Calculated properties

formula  symmetry  system  theory  remark  result
orthorhombic Mo₂C  Pbcn  iron substituting for molybdenum (Fe(Mo)), rich limits from the elemental reference phases or the onset of spontaneous vacancy formation, neglecting secondary compound phases  RPBE on r²SCAN geometries  not checked against measurements  heat of solution of bulk iron at the Mo-rich limit 0.84 eV; heat of solution of bulk iron at the C-rich limit 0.57 eV
reaction Ti(CH3CH(CH3)O)3* → TiO(CH3CH(CH3)O)2* + CH3CHCH3* on N/Ti-terminated TiN(100)  -  -  optB88-vdW//rev-vdW-DF2  this method puts whole depositions too far uphill  reaction energy E_rxn, non-interacting separate adsorbates -0.71 eV
TaF₅* → TaF₄* + F* on Ta-precovered, Al-terminated Al₃Ta(110) (17.9 Ta/nm²)  -  supercell area of 1.4 nm²  harmonic transition-state theory on RPBE//rev-vdW-DF2  an adsorbed state may be short-lived; it may split as it lands; may be too fast, as any rise to the separated fragments isn't counted  log10(k1/s⁻¹), forward step, T = 200 °C 11.5; log10(k1/s⁻¹), forward step, T = 300 °C 11.7; log10(k1/s⁻¹), forward step, T = 400 °C 11.9
m-ZrO₂  -  chlorine substituting for oxygen next to interstitial oxygen (Cl(O)–Oᵢ), charge -2, spin 1/2, on the O site with 3 Zr at a mean 2.09 Å, about C1 symmetry, nucleus: Zr with 7 O at 2.06 to 2.28 Å, 3.15 Å from the atom with the most spin  DD-PBE0 on HSE06 geometries  hardly checked against measurements for such a metal; much of the isotropic part may be the PAW potential's error; the isotropic part is numerically unsure by about 3 MHz; the orbital term is left out, and may be large; the isotropic part lacks core polarization  ⁹¹Zr Fermi contact term A_iso 28.1 MHz
acac elimination, SiHOC(CH₃)(CHC(CH₃)(O))* → acac* + SiH*, on Sc/Si-terminated ScSi(010) (c < a < b axis convention)  -  acac: acetylacetonate  optB88-vdW//rev-vdW-DF2  not checked against measurements  reaction energy E_rxn, non-interacting separate adsorbates -0.63 eV
O vacancy near the interface of SiO₂ on the polar faces of 4H-SiC  -  3.1 Å into the amorphous SiO2 from interface 1, the Si face, (0001), of 4H-SiC against SiO2, total charge +1, reaction: Si-H-Si → Si-Si + H on a nearby anion  r²SCAN + harmonic transition-state theory  one path at one site in one model; only H's modes are counted; no tunnelling; not checked against measurements  forward H/D kinetic isotope effect at 125 °C 1.8; forward H/D kinetic isotope effect at 400 °C 1.6; reverse H/D kinetic isotope effect at 125 °C 3.1; reverse H/D kinetic isotope effect at 400 °C 2.1
Ta hopping along the Ir/TiN coincidence interface (Ir(111) ∥ TiN(111), Ti-terminated)  -  16:13 heterointerface supercell, azimuthal angle 13.9°, misfit strain of 0.8% and 0.8% accommodated in TiN  RPBE  the same calculation in r2SCAN missed its lab check; an idealized interface; metastable, as the host can rebuild around the defect  energy barrier for migration along [-101] of the pair formed by Ta on an Ir site and an Ir vacancy 2.70 eV; energy barrier for migration along [1-21] of the pair formed by Ta on an Ir site and an Ir vacancy 2.70 eV
amorphous indium gallium oxide with an atomic In:Ga ratio of 1:5  -  O atom (bonded to 3 Ga; 2.87 Å from the defect) at an O vacancy holding one H (charge +1; as H on metal; the missing O was bonded to 3 Ga; nearest metals Ga at 1.9 Å, Ga at 2.1 Å, Ga at 2.4 Å, Ga at 3.4 Å and Ga at 3.6 Å)  HSE06 on r²SCAN geometries  such values missed their lab check; a learned potential made the glass; includes a lasting rearrangement of the glass  ¹⁷O NMR quadrupolar coupling parameter C_Q 3.81 MHz
c-BN  -  boron antisite on the nitrogen site (B(N)), defect charge 0, total spin 1, approximate point group Cs  PBEsol on HSE06 geometries  such values missed their lab check; the ground state is unsure; not corrected for spin contamination  spin-spin contribution to the zero-field splitting D 6639 MHz; magnitude of the spin-spin contribution to the fine-structure parameter E 387 MHz
gas-phase reaction Zr(N(CH3)2)4 + C6H5OH → Zr(OC6H5)(N(CH3)2)3 + HN(CH3)2  -  second reactant: a molecular model of a phenolic hydroxyl; surface modeled: an oxidised carbon mask, or a resist  PW6B95-D3(BJ)//ωB97X-D3(BJ)  not checked against measurements  enthalpy of reaction at 298 K -82.1 kJ mol⁻¹
amorphous Ga2O3  -  O atom (bonded to 3 Ga; 2.65 Å from the defect) at an O vacancy holding one H (charge -1; as H on metal; the missing O was bonded to 3 Ga; nearest metals Ga at 2.0 Å, Ga at 2.0 Å, Ga at 2.6 Å, Ga at 2.7 Å and Ga at 3.0 Å)  LAK on r²SCAN geometries  such values missed their lab check; a learned potential made the glass; metals trap two of the electrons  ¹⁷O NMR quadrupolar coupling parameter C_Q 4.20 MHz
near-interface H interstitial at SiO₂ on GaN(1-100)  -  5.3 Å into GaN from interface 1, bonded to 1 N in charge state +1 and to 3 Ga in charge state -1  HISS  one site in one model; its depth differs with its charge; the same calculation in HSE06 missed its lab check  thermodynamic charge-state transition energy (+1/-1) from the valence band top of GaN 3.25 eV
amorphous gallium zinc oxide with an atomic Ga:Zn ratio of 1:2  -  Ga atom (bonded to 4 O; 3.90 Å from the defect) at interstitial H (charge -1; as a hydroxyl; nearest metals Zn at 2.3 Å, Zn at 2.4 Å, Zn at 2.6 Å, Zn at 2.7 Å and Ga at 3.0 Å)  HSE06 on r²SCAN geometries  such values missed their lab check; a learned potential made the glass; metals trap two of the electrons, and in HSE06 such forms are almost never as stable as charge +1; includes a lasting rearrangement of the glass  nuclear quadrupole coupling constant C_Q of ⁷¹Ga -18.2 MHz
Ta(110) with 3.3 Cl/nm² on the terrace  -  etch step *TaOCl + *Cl → TaOCl2(g) (the Ta is an adatom, and takes Cl from the terrace), 1.23 nm² supercell  r²SCAN+rVV10  not checked against measurements  reaction energy with the products still adsorbed 0.67 eV; reaction energy to the adsorbed product in its most stable configuration found 0.59 eV
diffusion of the Si self-interstitial along the (103)[010] symmetric tilt grain boundary in C11b WSi2  -  -  RPBE  not checked against measurements  migration barrier in the easiest direction minus the bulk's, plus the segregation energy -1.20 eV
tetragonal Ti₂N  P4₂/mnm  interstitial sulfur atom (Sᵢ), S kicks out one N and occupies its site, S₂ partial pressure of 1 bar, neglecting compound formation  r2SCAN  not checked against measurements; the lowest interstitial has a host atom off its site, which may take a high barrier to reach; in the undisturbed crystal it would dissolve less, bind to vacancies more strongly and perhaps move faster; beyond the dilute limit, so only a formal value  base-10 logarithm of the solid solubility of sulfur at 100 °C in atoms per matrix atom 4.8; base-10 logarithm of the solid solubility of sulfur at 400 °C in atoms per matrix atom 0.5; base-10 logarithm of the solid solubility of sulfur at 800 °C in atoms per matrix atom -1.5